DFT results

We ran optB88-vdW//rev-vdW-DF2 on the reaction Si2* → 2 Si* on Al-terminated γ-TiAl(110) (remark: not checked against measurements) and found that its reaction energy relative to isolated adsorbed species, without coadsorbate interactions is 0.50 eV. When I atom transfer from adsorbed SiHI to the Si-terminated TaSi2(10-12) surface, leaving SiH* is calculated with optB88-vdW//rev-vdW-DF2 (remark: not checked against measurements; the surface itself rearranges), the reaction energy relative to isolated adsorbed species, without coadsorbate interactions is -0.62 eV. When the etch step (*Si)2(*SiCl)Si• + F2(g) → (*Si)2(*SiCl)SiF + F(g) (the dangling bond taking F from F2) on Si(100)-(2×1), with one Cl on each dimer atom (1.18 nm² cell) is calculated with RPBE//r²SCAN+rVV10 (remark: not checked against measurements; other bonds change too), the reaction energy from the separated reactants to the separated products is -3.56 eV. When the reaction Ru(acac)2(CO)2 → Ru(acac)2(CO)* + CO* (Ru(acac)2(CO)2 = bis(acetylacetonato)dicarbonylruthenium) at a full inhibitor layer of (dimethylamino)trimethylsilane (bound by SiMe3(NMe2) → SiC5H14N* + ½ H2; 1.9 per nm²) on clean Ru(0001) (1.57 nm² supercell) is calculated with optB88-vdW//r²SCAN+rVV10 (remark: not checked against measurements; the inhibitors move aside, over an unknown barrier), the reaction energy to the adsorbed products, relative to the separated reactants is -1.35 eV. We ran RPBE//r²SCAN+rVV10 on the reaction H* + H* → H2(g) (recombinative desorption) at the two atoms of one dimer (Si-H and Si-H) on otherwise clean Si(001)-(2×1) with one Ga substituent in the nearest equivalent top site unbonded to the site (2.36 nm² surface cell) (remark: not checked against measurements) and found that its reaction energy with products at infinite separation is 1.69 eV, its reaction energy with products still adsorbed is 1.71 eV and its desorption energy of the gaseous product is -0.02 eV. We ran r²SCAN+rVV10 on the ligand transfer F* + AlCl(CH3)2 → Cl* + AlF(CH3)2, which hands Cl to a top Hf atom (originally bonded to 5 F and 3 O) on HfO2(-111) (monoclinic, fluorinated surface, 18.3 F/nm²) (1.31 nm² surface cell) (remark: not checked against measurements; the ligand ends on another atom; the starting site has a lower form; the surface is metastable, as it has a lower form) and found that its reaction energy from the separated reactants to the separated products is 0.13 eV and its product desorption energy is 1.18 eV. We ran r²SCAN+rVV10 on the reaction N-H* + Hf(OtBu)4 → N-Hf(OtBu)3* + tBuOH (Hf(OtBu)4 = tetrakis(tert-butoxo)hafnium) at a full inhibitor layer of butanal (bound by butanal → C4H8O*; 0.9 per nm²) on amorphous Si3N4 surface with 4.3 NH2 nm⁻² and 4.3 NH nm⁻² (1.16 nm² supercell) (remark: not checked against measurements; its edge-sharing tetrahedra may be unusually reactive; one patch of a glass that a learned potential made; the slab has a lower form) and found that its reaction energy to the adsorbed products, relative to the separated reactants is -1.26 eV. When the reaction O-[C3H9Si]* + Ta(NMe2)5 → O-Ta(NMe2)4* + [C3H9Si]NMe2 (Ta(NMe2)5 = pentakis(dimethylamido)tantalum) at a full inhibitor layer of (dimethylamino)trimethylsilane (bound by SiMe3(NMe2) + H* → SiC3H9* + C2H7N; 0.7 per nm²) on methylated amorphous SiO2 (a model of SiOCH), with 2.8 Si-CH3 and 1.4 OH per nm² (1.45 nm² cell) is calculated with rev-vdW-DF2//r²SCAN+rVV10 (remark: not checked against measurements; one patch of a glass that a learned potential made; the separated products may be too high; the slab may have a lower form), the reaction energy from the separated reactants to the separated products is -0.40 eV.